Calculations on the reaction Ru(EtCp)2* → Ru(cyclo[C(CH2CH2)CHCHCHCH])(EtCp)* + H* on Ru(10-11) with rev-vdW-DF2 (remark: this method missed its lab check) yield an activation energy (E_a) relative to the adsorbed reactant state of 0.77 eV and an apparent activation barrier, referenced to the gas-phase reactant of -0.89 eV. Calculations on the reaction Mo(CH2CHCHCH2)* → Mo* + CH2CHCHCH2* on Mo(110) with r2SCAN+rVV10//rev-vdW-DF2 (remark: the same calculation in rev-vdW-DF2 missed its lab check) yield an activation energy (E_a) relative to the adsorbed reactant state of 0.72 eV. Calculations on the reaction CH2NH2* → CHNH2* + H* on Rh(111) with r2SCAN+rVV10//rev-vdW-DF2 (remark: the same calculation in rev-vdW-DF2 missed its lab check; the slab's lower magnetic state isn't used) yield an activation energy (E_a) relative to the adsorbed reactant state of 0.44 eV.